| Crystal | Case | Theory | Remark | Reaction enthalpy at 298 K [eV] |
|---|---|---|---|---|
| reaction Rh(EtCp)(cod)(g) + 9/4 (CH3)3CNH2(g) → Rh(s) + 87/8 C2H4(g) + 9/4 HCN(g) | cod: 1,5-cyclooctadiene | ωB97M-V with measured sublimation enthalpies | this method missed its lab check | 10.31 |
| the reaction MoO2F2(g) + (CH3)2NNH2(g) → Mo(s) + 2 HCN(g) + 2 H2O(g) + 2 HF(g) | - | CCSD(T) with measured sublimation enthalpies | - | 0.99 |
| reaction Ru(CH2CHCH2)2(cod)(g) + 14 NH3(g) → Ru(s) + 14 HCN(g) + 25 H2(g) | cod: 1,5-cyclooctadiene | CCSD(T) with measured sublimation enthalpies | - | 23.62 |
| reaction Ir(MeCp)(cod)(g) + 75/2 N2O(g) → Ir(s) + 14 CO2(g) + 75/2 N2(g) + 19/2 H2O(g) | cod: 1,5-cyclooctadiene | ωB97M(2) with measured sublimation enthalpies | the same calculation in ωB97M-V missed its lab check | -113.65 |